[DFT-r2SCAN] InGaZnO4 (amorphous, quench rate = 270 K/ps), O atom (bonded to 1 Ga and 2 Zn; 3.35 Å from the defect) at an O vacancy (charge +2; the missing O was bonded to 2 In and 1 Ga; nearest metals Ga at 2.1 Å, In at 2.4 Å, In at 2.8 Å, Ga at 3.5 Å and In at 3.8 Å) (remark: such values missed their lab check; a learned potential made the glass; includes a lasting rearrangement of the glass; the sign means little, as η is near 1): ¹⁷O quadrupole coupling constant (C_Q) = -5.23 MHz, quadrupole asymmetry parameter η = 1